DFT results

| Formula | Space group | System | Functional | Remark | Fermi contact term for ⁶⁹Ga [MHz] | b(⁶⁹Ga) (axial hf term, A∥ = a + 2b) [MHz] |
|---|---|---|---|---|---|---|
| β-Ga2O3 | C2/m | nitrogen incorporated on the oxygen sublattice paired with iron incorporated on the gallium sublattice, charge +1, spin 5/2, on the Ga site with 6 O at a mean 2.00 Å and the O site with 3 Ga at a mean 1.87 Å, about Cs symmetry, nucleus: Ga with 3 O at 1.83 to 1.86 Å and 1 N at 1.96 Å, 3.39 Å from the atom with the most spin, mean of 2 alike | DD-PBE0 on HSE06 geometries | the isotropic part lacks core polarization | 2.67 | 0.55 |
| wurtzite GaN | P63mc | Cd on Ga's site next to interstitial F, charge -1, spin 1/2, about C1 symmetry, nucleus: Ga with 4 N at 1.94 to 1.96 Å, 1.96 Å from the atom with the most spin | HSE06 | the isotropic part lacks core polarization | -88.2 | -1.90 |
| cubic GaAs | - | hydrogen interstitial defect paired with oxygen incorporated on the arsenic sublattice, charge +1, spin 1/2, about Cs symmetry, nucleus: Ga with 4 As at 2.45 to 2.46 Å, 3.95 Å from the atom with the most spin | r²SCAN on HSE06 geometries | this charge is never the stable one; the isotropic part lacks core polarization; in a test radical the isotropic part was over 25% off the all-electron value | 89.0 | 6.02 |